## Y3GeSe2 (P-3m1)
r2SCAN results
ρλ along the worst axis: 26.6 ×10⁻¹⁶ Ω m²

## VRuP2 (Pmc21)
r2SCAN results
ρλ along the worst axis: 47.5 ×10⁻¹⁶ Ω m²

## VMn2Rh (P4/mmm)
r2SCAN results
ρλ along the worst axis: 14.2 ×10⁻¹⁶ Ω m²
transport spin polarization: 49 %

## LaPd2Al2 (I4/mmm)
r2SCAN results
ρλ along the worst axis: 12.0 ×10⁻¹⁶ Ω m²

## SrCa2MgPd (P4/mmm)
r2SCAN results
ρλ along the worst axis: 24.3 ×10⁻¹⁶ Ω m²
transport spin polarization: -12 %

## La2MgInN (P4/mmm)
r2SCAN results
ρλ along the worst axis: 47.6 ×10⁻¹⁶ Ω m²

## Pd2Pt5Sb (Pbam)
r2SCAN results
ρλ along the worst axis: 14.9 ×10⁻¹⁶ Ω m²

## Eu3VO6 (Cmc21)
r2SCAN results
ρλ along the worst axis: 346 ×10⁻¹⁶ Ω m²
transport spin polarization: 100 %

## Mg14ZrAl (P-6m2)
r2SCAN results
ρλ along the worst axis: 33.5 ×10⁻¹⁶ Ω m²
transport spin polarization: 0.0 %

## YAuP2 (P4/nmm)
r2SCAN results
ρλ along the worst axis: 238 ×10⁻¹⁶ Ω m²

## Cu4InP10 (R3m)
r2SCAN results
ρλ along the worst axis: 40.2 ×10⁻¹⁶ Ω m²

## Ta6VFe5 (Cmmm)
r2SCAN results
ρλ along the worst axis: 13.8 ×10⁻¹⁶ Ω m²
transport spin polarization: 12 %

## La6AuGa (I4/mmm)
r2SCAN results
ρλ along the worst axis: 25.3 ×10⁻¹⁶ Ω m²

## Zn3Al4 (C2/m)
r2SCAN results
ρλ along the worst axis: 8.24 ×10⁻¹⁶ Ω m²

## La3Ir2Ga3 (Cmcm)
r2SCAN results
ρλ along the worst axis: 22.9 ×10⁻¹⁶ Ω m²

## Ni3IrTe8 (C2/m)
r²SCAN+rVV10 results
ρλ along the worst axis: 29.3 ×10⁻¹⁶ Ω m²